First-principles data

MACE-MPA-0 (machine-learned potential) gives TaW₂Si₆ (#21) a shear modulus (Hill average) of 181.8 GPa, a Young's modulus (Hill average) of 454.1 GPa, a Poisson's ratio (Hill average) of 0.249, a longitudinal speed of sound in a polycrystal of 7.512 km/s, a transverse speed of sound in a polycrystal of 4.341 km/s and an elastic Debye temperature of 599.3 K.
DFT-PBEsol gives CsScMnCl₆ (#149) a shear modulus (Hill average) of 6.86 GPa, a Young's modulus (Hill average) of 18.21 GPa, an elastic constant C11 of 32.94 GPa, an elastic constant C12 of 14.64 GPa, an elastic constant C13 of 12.04 GPa and an elastic constant C33 of 20.00 GPa.
rVV10 predicts that CdSnS₃ (#148) has a shear modulus (Hill average) of 12.80 GPa, a Young's modulus (Hill average) of 35.90 GPa, an elastic constant C11 of 107.2 GPa, an elastic constant C12 of 61.39 GPa, an elastic constant C13 of 36.95 GPa and an elastic constant C33 of 80.06 GPa.
GAM predicts that Nb3AsP2 (Fdd2) has a shear modulus (Hill average) of 113.2 GPa, a Young's modulus (Hill average) of 282.0 GPa, a Poisson's ratio (Hill average) of 0.245, a longitudinal speed of sound in a polycrystal of 6.733 km/s, a transverse speed of sound in a polycrystal of 3.913 km/s and an elastic Debye temperature of 517.8 K.
PET-OMAD-S (machine-learned potential) gives ordered Sc₀.₈₇₅Al₀.₁₂₅N (#123) a shear modulus (Hill average) of 163.9 GPa, a Young's modulus (Hill average) of 383.6 GPa, an elastic constant C11 of 414.7 GPa, an elastic constant C12 of 68.36 GPa, an elastic constant C13 of 93.86 GPa and an elastic constant C33 of 402.4 GPa.
MACE-MPA-0 (machine-learned potential) gives LiLu₂O₃H (#71) a shear modulus (Hill average) of 95.01 GPa, a Young's modulus (Hill average) of 230.0 GPa, a Poisson's ratio (Hill average) of 0.210, a longitudinal speed of sound in a polycrystal of 5.154 km/s, a transverse speed of sound in a polycrystal of 3.122 km/s and an elastic Debye temperature of 478.8 K.
SevenNet-l3i5 (machine-learned potential) predicts that Rb₂PbF₂Cl₂ (#139) has a shear modulus (Hill average) of 11.19 GPa, a Young's modulus (Hill average) of 28.66 GPa, an elastic constant C11 of 56.41 GPa, an elastic constant C12 of 13.89 GPa, an elastic constant C13 of 7.59 GPa and an elastic constant C33 of 33.28 GPa.
SevenNet-0 (machine-learned potential) predicts that ordered Sn₀.₅Ge₀.₅S₀.₂₅Te₀.₇₅ (#160) has a shear modulus (Hill average) of 11.77 GPa, a Young's modulus (Hill average) of 30.92 GPa, an elastic constant C11 of 61.77 GPa, an elastic constant C12 of 22.93 GPa, an elastic constant C13 of 19.02 GPa and an elastic constant C33 of 27.06 GPa.
PET-OMAD-S (machine-learned potential) predicts that ordered Zn₀.₂₅Cd₀.₇₅Te₀.₇₅Se₀.₂₅ (#160) has a shear modulus (Hill average) of 15.59 GPa, a Young's modulus (Hill average) of 41.84 GPa, an elastic constant C11 of 68.92 GPa, an elastic constant C12 of 34.70 GPa, an elastic constant C13 of 28.99 GPa and an elastic constant C33 of 73.71 GPa.
DFT-PBEsol predicts that ordered Na₀.₇₅Li₁.₂₅S (#6) has a shear modulus (Hill average) of 14.66 GPa, a Young's modulus (Hill average) of 38.09 GPa, a highest zone-centre vibration of the computed cell of 474.9 cm⁻¹, a Poisson's ratio (Hill average) of 0.299, a longitudinal speed of sound in a polycrystal of 5.298 km/s and a transverse speed of sound in a polycrystal of 2.836 km/s.
DFT-PBEsol gives LuLaN₂ (#166) a shear modulus (Hill average) of 97.49 GPa, a Young's modulus (Hill average) of 240.6 GPa, an elastic constant C11 of 262.0 GPa, an elastic constant C12 of 80.14 GPa, an elastic constant C13 of 92.01 GPa and an elastic constant C33 of 311.8 GPa.
PET-OMAD-S (machine-learned potential) predicts that TlPbTeBr (#160) has a shear modulus (Hill average) of 9.50 GPa, a Young's modulus (Hill average) of 25.41 GPa, an elastic constant C11 of 35.49 GPa, an elastic constant C12 of 19.73 GPa, an elastic constant C13 of 21.27 GPa and an elastic constant C33 of 40.39 GPa.
DFT-PBEsol predicts that BiCuO₂ (#194) has a shear modulus (Hill average) of 18.56 GPa, a Young's modulus (Hill average) of 52.64 GPa, an elastic constant C11 of 135.2 GPa, an elastic constant C12 of 71.11 GPa and an elastic constant C13 of 97.05 GPa.
PET-OMAD-S (machine-learned potential) predicts that Sc₂PdCu (#123) has a shear modulus (Hill average) of 41.34 GPa, a Young's modulus (Hill average) of 109.1 GPa, an elastic constant C11 of 138.2 GPa, an elastic constant C12 of 81.58 GPa, an elastic constant C13 of 81.92 GPa and an elastic constant C33 of 140.8 GPa.
MACE-MPA-0+D3(BJ) (machine-learned potential) predicts that La₄C₄S₃O (#8) has a shear modulus (Hill average) of 20.22 GPa, a Young's modulus (Hill average) of 55.63 GPa, a highest zone-centre vibration of the computed cell of 1821 cm⁻¹, a Poisson's ratio (Hill average) of 0.375, a longitudinal speed of sound in a polycrystal of 4.639 km/s and a transverse speed of sound in a polycrystal of 2.072 km/s.
MACE-MPA-0 (machine-learned potential) predicts that Sc2TaZn6 (P6/mmm) has a shear modulus (Hill average) of 62.21 GPa, a Young's modulus (Hill average) of 152.3 GPa, an elastic constant C11 of 200.9 GPa, an elastic constant C12 of 43.58 GPa, an elastic constant C13 of 54.62 GPa and an elastic constant C33 of 132.7 GPa.
PET-MAD-S 1.6 (machine-learned potential) gives Zn₂ZrO₄ (#227) a shear modulus (Hill average) of 52.13 GPa, a Young's modulus (Hill average) of 141.7 GPa, an elastic constant C11 of 203.1 GPa, an elastic constant C12 of 149.4 GPa, an elastic constant C44 of 81.11 GPa and a Poisson's ratio (Hill average) of 0.359.
PET-MAD-S 1.6 (machine-learned potential) predicts that HfTi₂Pt₄Sb₄ (#121) has a shear modulus (Hill average) of 33.80 GPa, a Young's modulus (Hill average) of 91.49 GPa, an elastic constant C11 of 135.4 GPa, an elastic constant C12 of 92.38 GPa, an elastic constant C13 of 89.58 GPa and an elastic constant C33 of 124.8 GPa.
PET-OMat-S (machine-learned potential) gives NbOsAs (#216) a shear modulus (Hill average) of 66.28 GPa, a Young's modulus (Hill average) of 178.0 GPa, an elastic constant C11 of 258.4 GPa, an elastic constant C12 of 153.6 GPa, an elastic constant C44 of 77.59 GPa and a Poisson's ratio (Hill average) of 0.343.
MACE-MPA-0 (machine-learned potential) predicts that AgAlSnS4 (I-4) has a shear modulus (Hill average) of 14.74 GPa, a Young's modulus (Hill average) of 38.08 GPa, an elastic constant C11 of 41.62 GPa, an elastic constant C12 of 19.77 GPa, an elastic constant C13 of 27.88 GPa and an elastic constant C33 of 42.43 GPa.
PET-MAD-S 1.6 (machine-learned potential) gives ordered Hg₀.₈Zn₀.₂S₀.₄Te₀.₆ (#160) a shear modulus (Hill average) of 14.68 GPa, a Young's modulus (Hill average) of 39.61 GPa, an elastic constant C11 of 67.27 GPa, an elastic constant C12 of 31.85 GPa, an elastic constant C13 of 29.80 GPa and an elastic constant C33 of 77.73 GPa.
CHGNet 0.3.0 (machine-learned potential) gives MgTa2O5 (Cmcm) (remark: doubtful: it relaxed to a cell whose proportions differ from the given one's by over 8%) a shear modulus (Hill average) of 17.36 GPa, a Young's modulus (Hill average) of 48.71 GPa, a Poisson's ratio (Hill average) of 0.403, a longitudinal speed of sound in a polycrystal of 3.930 km/s, a transverse speed of sound in a polycrystal of 1.585 km/s and an elastic Debye temperature of 221.7 K.
PET-MAD-S 1.6 (machine-learned potential) gives Ti5VC3N3 (P3m1) a shear modulus (Hill average) of 175.4 GPa, a Young's modulus (Hill average) of 432.4 GPa, an elastic constant C11 of 493.5 GPa, an elastic constant C12 of 153.1 GPa, an elastic constant C13 of 164.5 GPa and an elastic constant C33 of 473.6 GPa.
EAM (force field) predicts that Pd₂Ni (#139) has a shear modulus (Hill average) of 49.88 GPa, a Young's modulus (Hill average) of 136.3 GPa, an elastic constant C11 of 250.4 GPa, an elastic constant C12 of 108.2 GPa, an elastic constant C13 of 152.0 GPa and an elastic constant C33 of 199.1 GPa.